First-principles data

PBEsol ΔSCF on r2SCAN+rVV10 geometries predicts that a C atom (in C4H10O3P; bonded to 3 H and C) of reacted BuPO3H2 (split into C4H10O3P (on Hf) and H (on O)) on OH-terminated amorphous HfO2 (6.7 OH nm⁻²) (adsorbed at an areal density of 0.42/nm²) (remark: its lab check passed, but had no case like this; one small patch, and a learned potential made the glass; other products may be lower) has a core-level C 1s binding energy (from the vacuum level of the adsorbate-free surface, calibrated to one measured line) of 289.53 eV.
RPBE//r2SCAN+rVV10 predicts that the reaction O-H* + SnBr4 → O-SnBr3* + HBr (first ligand exchange) on SiO2(101) (α-cristobalite, 4.9 single silanols/nm²) (simulation cell of area 1.63 nm²) (remark: not checked against measurements) has an adsorption energy before reaction (negative if bound) of 0.32 eV, a reaction energy (from the separated reactants to the separated products) of 0.89 eV, a reaction energy (from the separated reactants to the separated products, at the best site found) of 0.91 eV, a reaction energy (from the separated reactants to the adsorbed products, before desorption) of 0.85 eV and a desorption energy of the gaseous product of 0.03 eV.
transition-state theory on HSE06-D3(BJ)//r2SCAN+rVV10 with a ωB97M-V cluster correction gives the reaction Si-H* + V(NMe2)4 → Si-V(NMe2)3* + HNMe2 (ligand exchange on a hydrogen-ended surface) on Si(100)-(2×1), with one H on each dimer atom (1.18 nm² cell) (remark: not checked against measurements; a lower path may exist) a log10 of the rate constant of crossing the barrier in s⁻¹ (from the adsorbed state, 100 °C) of -1.0, a log10 of the rate constant of crossing the barrier in s⁻¹ (from the adsorbed state, 200 °C) of 1.8, a log10 of the rate constant of crossing the barrier in s⁻¹ (from the adsorbed state, 300 °C) of 3.7 and a log10 of the rate constant of crossing the barrier in s⁻¹ (from the adsorbed state, 400 °C) of 5.0.